First-principles data

At the r2SCAN level, InZr₂TiN₅ (Cmcm) shows a computed smallest valence-to-conduction band separation at the same k-point of 0.95 eV.